compound & functional & remark & neutral-state formation energy with face-centred cubic gold as the reference phase [eV] \\
\hline
atomic gold adsorbed on suspended monolayer 2H-MoS$_2$ subjected to 2% equibiaxial tension & r2SCAN+rVV10 & not checked against measurements & 2.76 \\